First-principles data

dissociative electron attachment to gas-phase Sn(GeH₃)Cl₃ producing SnCl₃⁻ and GeH₃; B2GP-PLYP-D3(BJ)//ωB97X-D3(BJ) (remark: not checked against measurements); thermochemical threshold energy at 0 K -1.39 eV
gas-phase dissociative electron attachment e⁻ + InH2(OEt) → InH(OEt)⁻ + H; CCSD(T)//ωB97X-D3(BJ) (remark: not checked against measurements); thermochemical threshold energy at 0 K 1.05 eV
gas-phase electron-impact dissociative ionization CH₃OO + e⁻ → OCH₃⁺ (rearranged) + O + 2e⁻, parent molecule: methylperoxyl radical; r2SCAN-D4//ωB97X-D3(BJ) (remark: not checked against measurements); thermochemical threshold energy at 0 K 10.11 eV
the gas-phase dissociative ionization e⁻ + CF3COMe → CF3CO⁺ + CH3 + 2 e⁻, parent molecule: 1,1,1-trifluoroacetone; ωB97M-V//ωB97X-D3(BJ); thermochemical threshold energy at 0 K 12.38 eV
reaction RuI(CO)₂(g) + e⁻ → RuI(CO)(g) + CO⁺(g) + 2e⁻; B2GP-PLYP-D3(BJ)//ωB97X-D3(BJ) (remark: not checked against measurements; a ground state's spin is unsure); thermochemical threshold energy at 0 K 16.39 eV
gas-phase dissociative ionization e⁻ + HfPh(OMe)3 → HfPh(OMe)2 + OCH3⁺ (rearranged) + 2 e⁻; B2GP-PLYP-D3(BJ)//ωB97X-D3(BJ) (remark: not checked against measurements); thermochemical threshold energy at 0 K 12.61 eV
gas-phase dissociative ionization e⁻ + GeH2(py) → GeH2⁺ (as loosely held pieces) + pyridine + 2 e⁻, py: pyridine; B2GP-PLYP-D3(BJ)//ωB97X-D3(BJ) (remark: not checked against measurements); thermochemical threshold energy at 0 K 9.86 eV
gas-phase dissociative ionization e⁻ + SnH2(iPr) → SnH2 + iPr⁺ + 2 e⁻; ωB97M-V//ωB97X-D3(BJ) (remark: not checked against measurements); thermochemical threshold energy at 0 K 8.63 eV
the gas-phase ion-pair formation e⁻ + CoCl2(SMe2) → CoCl2⁻ + Me2S⁺ + e⁻; B2GP-PLYP-D3(BJ)//ωB97X-D3(BJ) (remark: not checked against measurements; spin-contaminated); thermochemical threshold energy at 0 K 6.84 eV
gas-phase ion-pair formation e⁻ + SiH3Ph → SiH3⁻ + Ph⁺ + e⁻; r2SCAN-D4//ωB97X-D3(BJ) (remark: not checked against measurements); thermochemical threshold energy at 0 K 10.77 eV
Re⁺ + OH⁻ ion-pair channel in electron collisions with gas-phase Re(OH); B2GP-PLYP-D3(BJ)//ωB97X-D3(BJ) (remark: not checked against measurements; includes a large, rough spin-orbit shift); thermochemical threshold energy at 0 K 9.66 eV
gas-phase dissociative ionization e⁻ + YCl2(NEtMe) → YCl(NEtMe) + Cl⁺ + 2 e⁻; r2SCAN-D4//ωB97X-D3(BJ) (remark: not checked against measurements); thermochemical threshold energy at 0 K 18.37 eV
the gas-phase dissociative ionization e⁻ + IrF(CO)2 → IrF(CO)⁺ + CO + 2 e⁻; CCSD(T)//ωB97X-D3(BJ) (remark: not checked against measurements; includes a large, rough spin-orbit shift); thermochemical threshold energy at 0 K 12.30 eV
gas-phase dissociative electron attachment e⁻ + RhCp(C2Me2)(CO) → Rh(C2Me2)(CO) + Cp⁻, C2Me2: 2-butyne; B2GP-PLYP-D3(BJ)//ωB97X-D3(BJ) (remark: not checked against measurements); thermochemical threshold energy at 0 K 1.94 eV
CI₂⁺ formation from gas-phase CHI₂ (e⁻ + CHI₂ → CI₂⁺ + H + 2e⁻); B2GP-PLYP-D3(BJ)//ωB97X-D3(BJ) (remark: not checked against measurements); thermochemical threshold energy at 0 K 11.86 eV
appearance of Cl⁺ from gaseous ZrFCl₃ under electron impact (co-products: ZrFCl₂ + 2 e⁻); ωB97M-V//ωB97X-D3(BJ) (remark: not checked against measurements); thermochemical threshold energy at 0 K 17.90 eV
gas-phase dissociative ionization e⁻ + BH2(OiPr) → BH(OiPr)⁺ + H + 2 e⁻; ωB97M-V//ωB97X-D3(BJ) (remark: not checked against measurements); thermochemical threshold energy at 0 K 10.32 eV
electron-impact fragmentation of YCl₃(CO) gas into the cation YCl₂(CO)⁺ and the atomic anion Cl⁻; r2SCAN-D4//ωB97X-D3(BJ) (remark: not checked against measurements); thermochemical threshold energy at 0 K 7.99 eV
the gas-phase ion-pair formation e⁻ + Ni(EtCp)F → NiF⁻ + EtCp⁺ + e⁻; B2GP-PLYP-D3(BJ)//ωB97X-D3(BJ) (remark: not checked against measurements; a ground state's spin is unsure); thermochemical threshold energy at 0 K 9.98 eV
gas-phase ion-pair formation e⁻ + InH(NMe2)2 → InH(NMe2)⁺ + NMe2⁻ + e⁻; B2GP-PLYP-D3(BJ)//ωB97X-D3(BJ) (remark: not checked against measurements); thermochemical threshold energy at 0 K 8.47 eV
gas-phase dissociative ionization e⁻ + 1-C4H8 → CH3CH2CHCH + H⁺ + 2 e⁻, parent molecule: 1-butene; B2GP-PLYP-D3(BJ)//ωB97X-D3(BJ) (remark: this method's mean absolute error is over its lab check's limit); thermochemical threshold energy at 0 K 18.23 eV
gas-phase dissociative ionization e⁻ + GaHMe → GaMe + H⁺ + 2 e⁻; CCSD(T)//ωB97X-D3(BJ) (remark: not checked against measurements); thermochemical threshold energy at 0 K 15.16 eV
F-atom loss on electron ionization of gaseous CF₃CH=CF₂ (products: CF₂CHCF₂⁺ + F + 2 e⁻), parent molecule: 1,1,3,3,3-pentafluoropropene; ωB97M-V//ωB97X-D3(BJ); thermochemical threshold energy at 0 K 12.39 eV
gas-phase dissociative electron attachment e⁻ + SiCl3(NHtBu) → SiCl3 + NHtBu⁻; r2SCAN-D4//ωB97X-D3(BJ) (remark: not checked against measurements); thermochemical threshold energy at 0 K 3.49 eV
reaction MgCl(NH₂)(g) + e⁻ → Mg(NH₂)(g) + Cl⁻(g); CCSD(T)//ωB97X-D3(BJ) (remark: not checked against measurements); thermochemical threshold energy at 0 K 1.33 eV
reaction HCOOH(g) + e⁻ → HOCH(g) + O⁻(g), parent molecule: formic acid; ωB97M-V//ωB97X-D3(BJ) (remark: not checked against measurements); thermochemical threshold energy at 0 K 6.04 eV
gas-phase ion-pair formation e⁻ + Ru(acac)2(CO) → Ru(acac)(CO)⁺ + acac⁻ + e⁻, acac: acetylacetonato; PBE0-D3(BJ)//ωB97X-D3(BJ) (remark: not checked against measurements); thermochemical threshold energy at 0 K 8.16 eV
electron-impact fragmentation of SiCl₃I gas into the cation SiCl₃⁺ and the atomic anion I⁻; r2SCAN-D4//ωB97X-D3(BJ) (remark: not checked against measurements); thermochemical threshold energy at 0 K 7.93 eV
the gas-phase dissociative electron attachment e⁻ + RuI(CO)2 → Ru(CO)2⁻ + I; PBE0-D3(BJ)//ωB97X-D3(BJ) (remark: not checked against measurements); thermochemical threshold energy at 0 K 1.56 eV
reaction CCl₂BrI(g) + e⁻ → CCl₂Br(g) + I⁻(g); CCSD(T)//ωB97X-D3(BJ) (remark: not checked against measurements); thermochemical threshold energy at 0 K -1.30 eV
fragmentation of gaseous AlH₂(SH) into AlH₂ and SH⁻ upon electron capture; B2GP-PLYP-D3(BJ)//ωB97X-D3(BJ) (remark: not checked against measurements); thermochemical threshold energy at 0 K 1.89 eV
gas-phase dissociative electron attachment e⁻ + Mg(NEt2)(OH) → Mg(OH) + NEt2⁻; PBE0-D3(BJ)//ωB97X-D3(BJ) (remark: not checked against measurements); thermochemical threshold energy at 0 K 2.22 eV